First-principles data

hydroxylated monoclinic HfO2(-111), with 2.3 terminal OH and 2.3 bridging OH per nm², reaction O-HfCl3* + OH → O-HfCl2(OH)* + Cl (ligand's substitution by a radical; following O-H* + HfCl4 → O-HfCl3* + HCl; the grafted Hf is bonded to two O and one OH of the surface), 1.31 nm² cell / r²SCAN+rVV10 / zero-point vibrational energy (ZPVE) correction to the reaction energy between separated reactants and separated products: 0.13 eV
cubic CoSi2 (cobalt disilicide) (space group #225), silicon-on-cobalt-site plus cobalt monovacancy pair / RPBE (remark: not checked against measurements) / pair binding energy for Co vacancy and Si on Co's site (positive means attraction): -0.13 eV
gaseous Ru(allyl)2(CO), name: bis(allyl)(carbonyl)ruthenium / binary-encounter-Bethe (BEB) theory on Hartree-Fock orbitals with an ωB97M-V threshold (remark: not checked against measurements; Hartree-Fock's electronic state may differ from DFT's) / maximum total electron-impact ionization cross section: 22.1 Å² / electron kinetic energy at the ionisation cross-section peak (E_peak): 78 eV
gaseous Si(tBu)F3, name: (tert-butyl)trifluorosilane / ωB97M-V//ωB97X-D3(BJ) / C 2p character of the orbital vacated on vertical ionization: 54 % / H 1s character of the orbital vacated on vertical ionization: 21 % / F 2p character of the orbital vacated on vertical ionization: 10 % / Si 3s character of the orbital vacated on vertical ionization: 7 % / Si 3p character of the orbital vacated on vertical ionization: 5 % / RMS radius of the orbital vacated by vertical ionization: 1.8 angstrom